First-principles data

r2SCAN+rVV10 predicts that a film of cubic lanthanum aluminate (110) on tetragonal tungsten disilicide (001), which rearranged (remark: this method missed its lab check) has a film's out-of-plane static permittivity of 29.6. HSE06+SOC predicts that Hg0.1875Mg0.8125Se/GaAs0.75Sb0.25 on InP(110) (remark: this method failed a lab check: barrier for electrons) has a CBO (GaAs0.75Sb0.25 − Hg0.1875Mg0.8125Se) of -0.364 eV. r2SCAN predicts that a Pt2Ge/O-terminated diamond(001) Schottky contact has an interfacial energy γ of -0.55 J/m2. r2SCAN+rVV10 gives a film of WC-type molybdenum phosphide (0001) on trigonal GST(0001) (remark: this method failed a lab check: work of separation) a work of separation of 2.74 J/m2.